When the etch step (*Si)2(*SiCl)Si• + NF3(g) → (*Si)2(*SiCl)SiF + NF2(g) (the dangling bond taking F from NF3) on Si(100)-(2×1), with one Cl on each dimer atom (1.18 nm² cell) is calculated with r2SCAN+rVV10, the barrier ZPE correction (referenced to the adsorbed initial state) is -0.03 eV, the ZPE(TS) − ZPE(separated reactants) is -0.02 eV, the zero-point vibrational energy (ZPVE) correction to the pre-reaction adsorption energy is 0.01 eV and the ΔZPE of reaction (isolated reactants to isolated products) is -0.03 eV.

We ran r2SCAN+rVV10 on the reaction O-SiMe2(NMe2)* + O3 → O-SiMe2(NMeCH2-OOOH)* (oxidant's insertion; following O-H* + SiMe2(NMe2)2 → O-SiMe2(NMe2)* + HNMe2; the grafted Si is bonded to one O of the surface) on α-cristobalite SiO2(101) terminated by 4.9 non-geminal single silanol groups per nm² (1.63 nm² slab cell) (remark: the surface has already gained unpaired spins) and found that its zero-point vibrational contribution to the activation energy out of the adsorbed precursor state is -0.08 eV and its zero-point vibrational energy (ZPVE) correction to the adsorption energy of the reactant before it reacts is 0.00 eV.